| Compound | Space group | Functional | Enthalpy of formation [eV/atom] | measured |
|---|---|---|---|---|
| Sc4SiS2 | R-3m | r2SCAN meta-GGA | -1.36 | - |
| ordered Ba0.5Sr0.5ZrO3 | P4/mmm | r2SCANh | -3.59 | - |
| DyIr2Si2 | P4/nmm | r2SCAN meta-GGA | -1.16 | - |
| Dy2Se3 | Pnma | HSE06+D3 | -2.23 | Dy2Se3 (phase not stated): formation enthalpy = -964 kJ/mol (direct synthesis calorimetry) |
| maricite-type AgMnVO4 | - | r2SCAN+U | -1.89 | - |
| Al2TeSe2 | Cc | r2SCAN+rVV10 | -0.81 | - |
| Mg2HgZn2Se5 | Cmc21 | r2SCAN+rVV10 | -0.95 | - |
| Ca2InN | Cmcm | r2SCAN meta-GGA | -0.84 | - |
| ScVB4 | P6/mmm | r2SCAN meta-GGA | -0.89 | - |
| TlPb2Se3 | Immm | r2SCAN+rVV10 | -0.54 | - |
| CrP2O7 | P21 | r2SCAN+U | -2.30 | - |
| wurtzite-stannite Cu2FeSiSe4 | - | r2SCAN meta-GGA | -0.37 | - |